Computed values

1. Hf5Pd (P2/m, No. 10): r2SCAN unit cell dimension a 4.908 Å, b-axis lattice constant 3.330 Å, c-axis lattice parameter 7.960 Å, crystallographic density Dx 13.40 g/cc, average distance from each atom to its closest neighbor 2.891 Å, average bond length from Pd to its 8 closest atoms 2.876 Å
2. Sr2CaWN4 (Pmn21, No. 31), neutral Ca-on-W antisite defect, supercell size: 32 atoms: TASK (remark: doubtful: differences from other cells or methods may come from unequal k-meshes, smearings or other settings) maximum spin magnetic moment on a single atom 0.685 μB